DFT results

ωB97M-V/SMD//B3LYP-D4 gives the second transition state in the aqueous cleavage of the Si-N bond of SiF3-NHSiH3 (a cluster model of silicon nitride) by water (helped by ethylenediamine) (3 further explicit waters, etchant at 1 mol/L, associative path; at this point: 2 H transfers) a Wiberg bond index of the Si–N bond to the leaving group of 0.77, a net atomic charge of the silicon centre from intrinsic atomic orbitals of 1.97 e and a partial charge on the leaving nitrogen from intrinsic atomic orbital analysis of -1.19 e.

ωB97M-V/SMD//B3LYP-D4 gives the second intermediate in the aqueous cleavage of the Si-N bond of Si(NH2)3-N(SiH3)2 (a cluster model of silicon nitride) by HF with H3O⁺ (3 further explicit waters, etchant at 1 mol/L, its parts already together, associative path; at this point: adduct) a Wiberg bond index of the Si–N bond to the leaving group of 0.70, a net atomic charge of the silicon centre from intrinsic atomic orbitals of 1.75 e, a partial charge on the leaving nitrogen from intrinsic atomic orbital analysis of -1.34 e and a Wiberg bond order of the new Si–O bond of 0.79.

ωB97M-V/SMD//B3LYP-D4 predicts that the intermediate in the aqueous cleavage of the Si-N bond of Si(OSiH3)3-NHSiH3 (a cluster model of silicon oxynitride) by H3PO4 (3 further explicit waters, etchant at 1 mol/L, associative path; at this point: adduct) has a Wiberg bond index of the Si–N bond to the leaving group of 0.40, a net atomic charge of the silicon centre from intrinsic atomic orbitals of 1.85 e and a partial charge on the leaving nitrogen from intrinsic atomic orbital analysis of -0.93 e.

ωB97M-V/SMD//B3LYP-D4 gives the fifth transition state in the aqueous cleavage of the Si-N bond of Si(NH2)2F-NHSiH3 (a cluster model of silicon nitride) by F⁻ (6 further explicit waters, etchant at 1 mol/L, associative path; at this point: Si-F forms and H transfer) a Wiberg bond index of the Si–N bond to the leaving group of 0.70, a net atomic charge of the silicon centre from intrinsic atomic orbitals of 1.82 e, a partial charge on the leaving nitrogen from intrinsic atomic orbital analysis of -1.20 e and a Wiberg bond index of the forming Si–F bond of 0.11.